Computed values

We ran r²SCAN+rVV10 on CsCuS4 (P2_12_12_1) and found that its G is 12 GPa and its Young's modulus (Y) is 30 GPa.